cubic Laves phase ScFe2, (110) surface plane, terminated by Fe over ScFe; r²SCAN; work function Φ: 3.80 eV
Pd3Bi (No. 51), (010) surface plane, terminated by PdBi over 2 Pd; r²SCAN; work function Φ: 4.15 eV